First-principles data

Formula & Space group & System & Method & Remark & Result \\
\hline
sapphire (Al2O3) & - & Ir substituting for Al (IrAl), charge +3, spin 3/2, about C3 symmetry, nucleus: O with 1 Ir at 1.87 Å and 3 Al at 1.93 to 2.12 Å, 1.87 Å from the atom with the most spin, mean of 3 alike & HSE & - & isotropic part of the ¹⁷O hyperfine tensor -8.44 MHz; ¹⁷O anisotropic HFCC A_aniso (A∥ = A_iso + 2A_aniso) 8.51 MHz; ¹⁷O quadrupole coupling constant -3.99 MHz; asymmetry parameter η 0.10; net unpaired spin inside the atomic Voronoi polyhedron 0.288 electrons; s-orbital spin population in the atom's PAW sphere 0.005 electrons \\
monoclinic ZrO2 & P2_1/c & Mg substituting for Zr adjacent to Hf substituting for Zr (MgZr–HfZr), charge -1, spin 1/2, about C1 symmetry, nucleus: O with 1 Hf at 2.05 Å and 2 Zr at 2.08 to 2.21 Å, 2.68 Å from the atom with the most spin & DD-PBE0 on HSE06 geometries & this charge is never the stable one & isotropic part of the ¹⁷O hyperfine tensor -11.7 MHz; ¹⁷O anisotropic HFCC A_aniso (A∥ = A_iso + 2A_aniso) -10.2 MHz; net unpaired spin inside the atomic Voronoi polyhedron 0.058 electrons \\